DFT results

[r2SCAN+rVV10] otherwise clean Si(001)-2×1, loss peak (mostly the Ge-H stretch of GeH bonded to three Si) in the infrared difference spectrum (after less before, reacting groups only, field normal to the surface, 20 cm-1 line width) of the step Cl* + H* → HCl(g) (at neighbouring atoms of two dimers in one row (Si-Cl and Ge-H)), 2.4 nm² cell (remark: not checked against measurements; this method's intensities are noisy on Si and Ge, and weak ones by twofold or more; the product may have lower forms): lost infrared intensity, normalised to one cell and quoted for a single line of matching height = 17 km/mol
[r2SCAN+rVV10] hydroxylated (-111)-oriented monoclinic HfO2 surface with 2.3 × 10¹⁴ terminal and 2.3 × 10¹⁴ bridging OH per cm², loss peak (mostly the bend of OH bonded to two Hf) in the infrared difference spectrum (after less before, reacting groups only, field normal to the surface, 20 cm-1 line width) of the step O-H* + HfI4 → O-HfI3* + HI, cell area 1.3 nm² (remark: not checked against measurements; the product may have lower forms): lost infrared intensity, normalised to one cell and quoted for a single line of matching height = 1.3 km/mol
[r2SCAN+rVV10] α-cristobalite SiO2(101) with 4.9 single silanols per nm², loss peak (mostly the bend of OH bonded to Hf and Si) in the infrared difference spectrum (after less before, reacting groups only, field normal to the surface, 20 cm-1 line width) of the step O-HfCl3* + N2H4 → O-HfCl2(NHNH2)* + HCl (earlier: HfCl4 binds at O-H and loses Cl as HCl), 1.6 nm² cell (remark: not checked against measurements; the product may have lower forms): lost infrared intensity, normalised to one cell and quoted for a single line of matching height = 130 km/mol
[r2SCAN+rVV10] β-Si3N4(0001) with 6.0 NH2 and 6.0 NH per nm², loss peak (mostly the scissor of NH2 bonded to two Si) in the infrared difference spectrum (after less before, reacting groups only, field normal to the surface, 20 cm-1 line width) of the step N-MoCl4* + NH3 → N-MoCl3(NH2)* + HCl (earlier: MoCl5 binds at N-H and loses Cl as HCl; one surface proton had also moved), 1.5 nm² cell (remark: not checked against measurements; the product may have lower forms): lost infrared intensity, normalised to one cell and quoted for a single line of matching height = 7.1 km/mol